formula  system  functional  remark  result
an O vacancy near the interface of orthorhombic HfO2(100) on amorphous SiO2  1.9 Å into the amorphous SiO2 from interface 1, total charge 0, reaction: Si-Si + H2 → Si-H + H-Si  HSE06  one path at one site in one model; may include a change elsewhere in the stack; not checked against measurements  energy change from the isolated neutral site and gaseous H2 to the initial state 0.23 eV; transition-state energy relative to the isolated neutral site and gas-phase H2 2.64 eV
oxygen vacancy near the Al2SiO5/GaN(0001) interface  2.4 Å into the amorphous Al2SiO5 from interface 1, the Ga face, (0001), of GaN against Al2SiO5, total charge 0, reaction: Si-Si + H2 → Si-H + H-Si  r2SCAN  one path at one site in one model; the reactants have a lower arrangement; not checked against measurements  energy change from the isolated neutral site and gaseous H2 to the initial state 1.14 eV
regular Al–O bond near the a-Al2O3/monolayer MoS2 interface  2.1 Å into the amorphous Al2O3 from interface 1, total charge 0, reaction: Al-O + H2 → Al-H + H-O  HISS  one path at one site in one model; may include a change elsewhere in the stack; not checked against measurements  energy change from the isolated neutral site and gaseous H2 to the initial state 0.90 eV; transition-state energy relative to the isolated neutral site and gas-phase H2 2.62 eV
an O vacancy near the interface of HfO2 on Ge(001)  0.4 Å into the amorphous HfO2 from interface 1, the upper (001) face of Ge against HfO2, total charge 0, reaction: the O vacancy + H2 → 2 H on its cations  HISS  one path at one site in one model; the bonds that change differ from those named; not checked against measurements  energy change from the isolated neutral site and gaseous H2 to the initial state 0.09 eV; transition-state energy relative to the isolated neutral site and gas-phase H2 1.82 eV; energy of the final state with respect to the neutral site plus free H2 -0.35 eV
regular C-O bond near the SiO2/4H-SiC(1-100) interface  0.4 Å into the amorphous SiO2 from interface 1, total charge 0, reaction: C-O + H2 → C-H + H-O  HISS  one path at one site in one model; may include a change elsewhere in the stack; not checked against measurements  energy change from the isolated neutral site and gaseous H2 to the initial state 0.34 eV; transition-state energy relative to the isolated neutral site and gas-phase H2 3.09 eV; energy of the final state with respect to the neutral site plus free H2 -1.32 eV
missing O atom near the interface of amorphous La2O3 with amorphous SiO2  2.4 Å into the amorphous La2O3 from interface 1, total charge 0, reaction: the O vacancy + H2 → 2 H on its cations  r2SCAN  one path at one site in one model; the start was held apart, and is no minimum; a lower spin state wasn't relaxed; not checked against measurements  energy change from the isolated neutral site and gaseous H2 to the initial state 0.14 eV
regular Si-N bond near the interface of nitrided SiO2 on Si0.75Ge0.25(110) strained to Si  0.2 Å into the amorphous SiO2 from interface 1, total charge 0, reaction: Si-N + H2 → Si-H + H-N  r2SCAN+rVV10  one path at one site in one model; may include a change elsewhere in the stack; not checked against measurements  energy change from the isolated neutral site and gaseous H2 to the initial state 1.06 eV; transition-state energy relative to the isolated neutral site and gas-phase H2 2.07 eV; energy of the final state with respect to the neutral site plus free H2 0.24 eV
a regular Si-O bond near the interface of orthorhombic Hf0.5Zr0.5O2(100) on amorphous SiO2  0.1 Å into the amorphous SiO2 from interface 2, total charge 0, reaction: among the atoms of Si-O + H2, a step that breaks Si-O and H-H and forms Zr-O, Si-H and O-H  HSE06  one path at one site in one model; not checked against measurements  energy change from the isolated neutral site and gaseous H2 to the initial state -0.02 eV; energy of the final state with respect to the neutral site plus free H2 1.82 eV
an O vacancy near the interface of Al2O3 on cation-terminated In0.5Ga0.5As(001)  1.0 Å into the amorphous Al2O3 from interface 1, the upper cation-terminated (001) face of In0.5Ga0.5As against Al2O3, total charge 0, reaction: the O vacancy + H2 → 2 H on its cations  r2SCAN  one path at one site in one model; not checked against measurements  energy change from the isolated neutral site and gaseous H2 to the initial state 0.57 eV; transition-state energy relative to the isolated neutral site and gas-phase H2 0.87 eV; energy of the final state with respect to the neutral site plus free H2 -0.83 eV
oxygen vacancy near the Al2O3/Si(001) interface  2.8 Å into the amorphous Al2O3 from interface 1, the upper (001) face of Si against Al2O3, total charge 0, reaction: the O vacancy + H2 → 2 H on its cations  r2SCAN  one path at one site in one model; not checked against measurements  energy change from the isolated neutral site and gaseous H2 to the initial state 0.28 eV; transition-state energy relative to the isolated neutral site and gas-phase H2 0.98 eV; energy of the final state with respect to the neutral site plus free H2 -0.90 eV
an O vacancy near the interface of SiO2 on Ge(001)  0.5 Å into the amorphous SiO2 from interface 1, total charge 0, reaction: Si-Ge + H2 → Si-H + H-Ge  HISS  one path at one site in one model; an end point may not be fully relaxed; may include a change elsewhere in the stack; the path dips below its start; the reactants have a lower arrangement; not checked against measurements  energy change from the isolated neutral site and gaseous H2 to the initial state 0.95 eV
a regular Si-N bond near the interface of nitrided SiO2 on Si(110)  0.2 Å into the amorphous SiO2 from interface 1, total charge 0, reaction: Si-N + H2 → Si-H + H-N  RPBE  one path at one site in one model; may include a change elsewhere in the stack; not checked against measurements  energy change from the isolated neutral site and gaseous H2 to the initial state 1.44 eV; transition-state energy relative to the isolated neutral site and gas-phase H2 2.44 eV; energy of the final state with respect to the neutral site plus free H2 0.70 eV